MgPtTlSi [P63mc]
functional: PET-OMAD-S (machine-learned potential)
E_form: -0.33 eV per atom

cubic Laves phase HfV2
functional: PBEsol
E_form: 0.03 eV per atom

Ca3Pb [Pm-3m]
functional: AM05
remark: doubtful: it includes the strain energy of another functional's geometry
E_form: -0.37 eV per atom

TiMoSe2S2 [P3m1], superlattice with a 4 + 4 repeat
functional: LDA
remark: doubtful: it includes the strain energy of another functional's geometry
E_form: -1.01 eV per atom

InScGaAlO6 [R3], 1 + 1 superlattice
functional: PBEsol
E_form: -2.51 eV per atom

ordered NaTa0.5Nb0.5O3 [Pmm2], superlattice with a 1 + 1 repeat
functional: r2SCAN
E_form: -2.84 eV per atom

PdNiSi2 [Pmmn]
functional: LDA
remark: doubtful: it includes the strain energy of another functional's geometry
E_form: -0.52 eV per atom

LaSiGe [I-4m2], 1 + 1 superlattice
functional: PBE+D3
remark: doubtful: it includes the strain energy of another functional's geometry
E_form: -0.68 eV per atom

ordered AgGa0.5Al0.5O2 [P-3m1]
functional: PBE
E_form: -1.60 eV per atom

AgCu2Sn [P3m1]
functional: PBEsol
E_form: 0.21 eV per atom

Al3PSb2 [Imm2]
functional: PBEsol
E_form: -0.24 eV per atom

cubic perovskite potassium tin iodide [Pm-3m]
functional: PET-OMat-S+D3(BJ) (machine-learned potential)
E_form: -1.10 eV per atom

ordered LiAg2Sn0.5Ge0.5 [P4/nmm], superlattice with a 2 + 2 repeat
functional: vdW-DF-C09
remark: doubtful: it includes the strain energy of another functional's geometry
E_form: -0.19 eV per atom

cubic LAO [Pm-3m]
functional: PBE
E_form: -3.27 eV per atom
observed: LaAlO3 (perovskite, R-3c): formation enthalpy -1801.6 kJ/mol (298 K)

silver niobium oxide (AgNbO3) [R-3c]
functional: LAK
remark: doubtful: it includes the strain energy of another functional's geometry
E_form: -2.09 eV per atom

TiWCo4Al2 [P4/mmm], 1 + 1 superlattice
functional: PBE
E_form: -0.34 eV per atom

SbAsS2I2 [Pmc2_1], superlattice with a 2 + 2 repeat
functional: rev-vdW-DF2
E_form: -0.46 eV per atom

ordered MgSn0.5Ge0.5O3 [Pm], superlattice with a 2 + 2 repeat
functional: SevenNet-l3i5 (machine-learned potential)
E_form: -1.91 eV per atom

Ag2Cu2NiPdSn2 [Pm], superlattice with a 2 + 2 repeat
functional: PBEsol
E_form: -0.08 eV per atom

ordered SnPbSeTe0.5S0.5 [P4/mmm], superlattice with a 2 + 2 repeat
functional: PBE
E_form: -0.42 eV per atom

iridium dioxide (IrO2), 2D sheet
functional: rev-vdW-DF2
E_form: -0.60 eV per atom

ordered TaMo0.5W0.5N2 [P-6m2], superlattice with a 1 + 1 repeat
functional: PBEsol
E_form: -0.85 eV per atom

InAl2N2Sb [Imm2]
functional: PBEsol
E_form: -0.62 eV per atom

thallous oxide (Tl2O), 2D sheet
functional: PBEsol+D3(BJ)
E_form: -0.41 eV per atom

SnPbCSi [Pm], 4 + 4 superlattice
functional: r2SCAN
E_form: 0.85 eV per atom

Ti2MoWCN [Imm2], superlattice with a 1 + 1 repeat
functional: revTPSS
remark: doubtful: it includes the strain energy of another functional's geometry
E_form: -0.61 eV per atom

NaLiTe2 [P3m1]
functional: PET-OMAD-S (machine-learned potential)
E_form: -0.66 eV per atom

AgAuYTlO4 [P-6m2], superlattice with a 2 + 2 repeat
functional: SevenNet-0 (machine-learned potential)
E_form: -1.39 eV per atom

La2MnCoSiGe [Pm], 2 + 2 superlattice
functional: PBEsol
E_form: -0.59 eV per atom

defect chalcopyrite mercury thiogallate
functional: PBE
remark: doubtful: it includes the strain energy of another functional's geometry
E_form: -0.54 eV per atom

SbAlNAs [P3m1]
functional: PBE
remark: doubtful: it includes the strain energy of another functional's geometry
E_form: 0.07 eV per atom

CoNiGeSi [Pmm2]
functional: PBEsol
E_form: -0.36 eV per atom